Q: What does LAK give for Zr2MnZn (P4/mmm)?
A: The near-Fermi-level density of states (DOS, window half-width ≈ 0.4 eV) is 0.605 states/eV per atom.

Task: estimate the LDA result for Hf2HgN (P6_3/mmc).
Answer: near-Fermi-level density of states (DOS, window half-width ≈ 0.4 eV) 0.347 states/eV per atom

Q: What does HSE give for CoIrNiPtCu6 (P1) (m/n superlattice, m = 2, n = 2)?
A: The computed band gap E_g is 0.00 eV.

Task: estimate the LDA result for ordered GeIn0.5Ga0.5BiSe (P3m1) (m/n superlattice, m = 2, n = 2) (remark: doubtful: the result may owe much to the strain of another method's geometry).
Answer: computed band gap E_g 0.38 eV

Q: What does HSE give for VMoNi4 (Pmmm) (1 + 1 superlattice)?
A: The Debye temperature from elastic constants is 478.4 K.

Task: estimate the MACE-MPA-0 (machine-learned potential) result for ordered MoAs0.5P0.5 (Pmm2) (m/n superlattice, m = 1, n = 1).
Answer: V/N 15.0 A^3/atom

Task: estimate the GGA-PBEsol result for PbSeS (P2_12_12) (m/n superlattice, m = 2, n = 2).
Answer: V/N 29.0 A^3/atom

Task: estimate the HSE result for SnPbMg2Se2Te2 (P3m1) (m/n superlattice, m = 1, n = 1).
Answer: formation enthalpy -0.75 eV/atom

Q: What does PBEsol+DMFT give for BaMg2Co (Cmcm)?
A: The maximum dynamically screened moment of a d shell in the paramagnetic state is 0.468 μ_B, the largest instantaneous d-electron local moment is 1.307 μ_B and the mass enhancement m*/m is 1.612.

Task: estimate the SevenNet-0 (machine-learned potential) result for TiAu2 (I4/mmm).
Answer: formation enthalpy -0.46 eV/atom

Q: What does r²SCAN give for YbPtSb (F-43m) (remark: doubtful)?
A: The shear sound speed (polycrystalline) is 1.820 km/s and the Debye temperature from elastic constants is 211.5 K.

Task: estimate the rSCAN result for Cr3Mo3Si2 (R32) (m/n superlattice, m = 1, n = 1).
Answer: near-Fermi-level density of states (DOS, window half-width ≈ 0.4 eV) 0.602 states/eV per atom

Task: estimate the PET-OMAD-S (machine-learned potential) result for ordered Cd0.5Hg0.5Se0.5S0.5 (R-3m) (m/n superlattice, m = 2, n = 2).
Answer: formation enthalpy -0.28 eV/atom

Q: What does GGA-PBEsol give for cubic perovskite lead metastannate?
A: The formation enthalpy is -1.46 eV/atom.

Q: What does r²SCAN give for SrSb2 (P2_1/m)?
A: The near-Fermi-level density of states (DOS, window half-width ≈ 0.4 eV) is 0.232 states/eV per atom.

Q: What does r²SCAN give for ordered Zr0.5Ti0.5Mn2 (F-43m) (remark: doubtful)?
A: The net magnetic moment μ is 0.76 μB/atom.

Q: What does r²SCAN give for MnFePt2Ni4 (P-4m2) (m/n superlattice, m = 2, n = 2)?
A: The density is 12.25 g/cm^3, the mean NN distance is 2.586 Å, the lattice parameter along the a axis is 3.690 Å, the cell parameter along the c axis is 14.65 Å, the average distance from Fe to its 12 nearest neighbors is 2.589 Å and the average distance from Mn to its 12 nearest neighbors is 2.617 Å.

Task: estimate the HSE result for HfBi2 (P4/nmm).
Answer: elastic modulus C33 155.4 GPa, elastic modulus C44 27.19 GPa, polycrystalline Poisson's ratio ν (Hill average) 0.316, aggregate compressional wave velocity V_P 3.202 km/s, shear sound speed (polycrystalline) 1.662 km/s and Debye temperature from elastic constants 185.1 K

Task: estimate the SCAN+rVV10 result for AgAuF4 (silver tetrafluoroaurate) (Pmmn) (m/n superlattice, m = 2, n = 2).
Answer: near-Fermi-level density of states (DOS, window half-width ≈ 0.4 eV) 0.422 states/eV per atom

Q: What does r²SCAN give for Ni3Au (C2/m)?
A: The near-Fermi-level density of states (DOS, window half-width ≈ 0.4 eV) is 1.099 states/eV per atom, the spin polarization near E_F is -71.85 % and the largest local magnetic moment (spin contribution) is 0.711 μ_B.

Task: estimate the MS-B86bl result for CrTi2HfN4 (Cm).
Answer: net magnetic moment μ 0.11 μB/atom

Task: estimate the GGA-PBEsol result for ZrAuGa (P6_3/mmc).
Answer: V/N 17.7 A^3/atom

Task: estimate the MACE-MPA-0 (machine-learned potential) result for Ti3Al (trititanium aluminide) (Pmmn).
Answer: formation enthalpy -0.27 eV/atom
In the lab, Ti3Al (ε) shows a formation enthalpy of -110 kJ/mol.

Task: estimate the HSE result for HgCdS2 (Cm).
Answer: average distance from Cd to its 4 nearest neighbors 2.552 Å

Task: estimate the WC result for B19 TiAu (Pmma) (remark: doubtful).
Answer: formation enthalpy -0.43 eV/atom

Q: What does rVV10 give for ordered Ta0.5Nb0.5S2 (P3m1) (m/n superlattice, m = 4, n = 4)?
A: The near-Fermi-level density of states (DOS, window half-width ≈ 0.4 eV) is 0.579 states/eV per atom.

Task: estimate the LDA result for Nb3TaTiMo2 (R-3m) (m/n superlattice, m = 2, n = 2).
Answer: near-Fermi-level density of states (DOS, window half-width ≈ 0.4 eV) 1.074 states/eV per atom

Task: estimate the HSE result for Sr2AgPdAu8 (P-6m2) (1 + 1 superlattice).
Answer: computed band gap E_g 0.00 eV

Task: estimate the r²SCAN result for MgGeSbAs (P-4) (m/n superlattice, m = 2, n = 2).
Answer: m_e* 0.10 m0

Task: estimate the RPA@r2SCAN result for CaCu2Sn2 (C2/m).
Answer: formation enthalpy -0.34 eV/atom

Q: What does EAM (force field) give for Ti2AgAu (Pmm2) (m/n superlattice, m = 3, n = 3)?
A: The V/N is 17.8 A^3/atom.

Task: estimate the MS0 result for CrNi4 (I4/m) (remark: doubtful: a missing or small moment may come from starting with too little spin, or none).
Answer: near-Fermi-level density of states (DOS, window half-width ≈ 0.4 eV) 1.242 states/eV per atom